First-principles data

When antipolar Pbca-ZrO₂ with 6.25% of the host cations replaced by cobalt and 3.12% of the oxygen sites left vacant to compensate (fully relaxed, single Zr₃₀Co₂O₆₂ SQS) is calculated with r2SCAN+rVV10 (remark: not checked against measurements), the energy referenced to the polar Pca21 structure is -10.3 meV per formula unit.
We ran harmonic transition-state theory on rev-vdW-DF2 on the reaction Al(N(CH3)2)(CH3)2* → Al(N(CH3)2)(CH3)* + CH3* on Mo(321) (remark: this method missed its lab check on barriers) and found that its base-10 logarithm of the forward reaction rate constant in s⁻¹ at 200 °C is 12.7, its base-10 logarithm of the forward reaction rate constant in s⁻¹ at 300 °C is 12.8, its base-10 logarithm of the forward reaction rate constant in s⁻¹ at 400 °C is 12.9, its 300 °C reverse rate constant per site at unit coverages, log10(k/s⁻¹) is 6.0 and its log10 of the reaction probability per gas-surface collision at 300 °C is 0.0.